First-principles data

Compound & Space group & System & Functional & Volume [Å³ per atom] \\
\hline
monoclinic TaNbAsP & Pc & +1.5% biaxial strain in the (010) plane & Hartree-Fock & 17.6 \\